DFT results

With HSE06 on r²SCAN geometries, we obtain for an O atom (bonded to 3 Ga at 1.90 to 1.98 Å) in InGaZnO$_4$ quenched into the amorphous state at 3 K ps⁻¹ (defect-free, quenched sample 3) (remark: such values missed their lab check; a learned potential made the glass) a quadrupole coupling C_Q of ¹⁷O of 3.55 MHz.
Calculations on gaseous LuF (name: lutetium monofluoride) with binary-encounter-Bethe (BEB) theory on Hartree-Fock orbitals with an ωB97M-V threshold (remark: not checked against measurements; Hartree-Fock's electronic state may differ from DFT's) yield a total electron-impact ionization cross section at 8 eV of 0.285 Å², a total electron-impact ionization cross section at 10 eV of 1.11 Å², a total electron-impact ionization cross section at 12 eV of 1.79 Å², a total electron-impact ionization cross section at 15 eV of 2.54 Å², a total electron-impact ionization cross section at 20 eV of 3.51 Å² and a total electron-impact ionization cross section at 30 eV of 4.65 Å².